First-principles data

* monoclinic ZnGaInO₄ (#10), missing indium atom next to tungsten substituting for indium, row-ordered Ga/Zn, charge state +1, S = 1/2, at the In site (6 O, average distance 2.19 Å) and the In site (6 O, average distance 2.19 Å), approximately C1 symmetry: DD-PBE0 on HSE06 geometries total spin population on the Ga atoms 0.00 electrons, total spin population on the In atoms -0.01 electrons, total spin population on the O atoms 1.00 electrons, total spin population on the W atoms 0.00 electrons, total spin population on the Zn atoms 0.01 electrons